{"formula": "Li2MgBr4", "sg": "Cmmm, orthorhombic", "xc": "r²SCAN", "calculated E_g [eV]": 5.41}
{"formula": "AlNbO4", "sg": "I41md", "case": "+1.5% shear strain between [001] and [100]", "xc": "HSE", "calculated direct band gap [eV]": 3.762, "energy relative to the unstrained structure [meV per atom]": 0.893, "shear stress τ [GPa]": 1.850}